crystal, space group, system, method, remark, result
Sn-Mg-In compound Sn2MgIn, Fm-3m, -, GGA-PBE, -, heat of formation 0.0 eV atom⁻¹
GeSb2S4, R3m, at 1.5 gigapascals, rVV10, -, lowest optical-branch frequency at the BZ center (negative for an imaginary mode) 46.78 cm^-1
NbWS3Te, P-6m2, -, vdW-DF-cx, doubtful, electronic DOS in a window of about ±0.4 eV centered on the Fermi energy 0.399 states/eV per atom
ScBN2, P3m1, -, GGA-PBE, -, calculated band-gap energy 2.1 eV
palladium indium arsenide Pd5InAs, P4/mmm, "+2% (001) biaxial strain, out-of-plane dimension fixed", AM05, -, electronic DOS in a window of about ±0.2 eV centered on the Fermi energy 0.208 states/eV per atom
tungsten molybdenum nitride W3Mo5N8, P-6m2, -0.75% biaxial strain parallel to (0001), r²SCAN, -, out-of-plane strain normal to (0001) 0.429 %
MgCdSSe, R3m, -, GGA-PBEsol, -, calculated band-gap energy 1.3 eV
zirconium titanium nitride ZrTi5N6, C2/m, -, GGA-PBE, -, a 15.84 Å; unit-cell parameter b 3.053 Å; c-axis length 5.287 Å; ρ_calc 5.711 g cm⁻³; ⟨d_NN⟩ 2.124 Å; lattice angle β of the conventional cell 109.4 °